Q: What does linear response in r²SCAN give for tetragonal LaRuSi₃ (space group No. 107)?
A: The electron-phonon coupling λ is 0.46.

Q: What does linear response in PBEsol give for HgSn7 (space group P6/mmm)?
A: The electron-phonon coupling λ is 0.87.